First-principles data

With optB86b-vdW, we obtain for 5-layer MoS₂ in the AbA/BcB/AbA/BcB/CbC stacking order (sites lettered from the bottom, anions in capitals) (remark: not checked against measurements; this method probably binds layers somewhat too strongly) an interlayer binding energy E_b per interface of 25.26 meV/Å².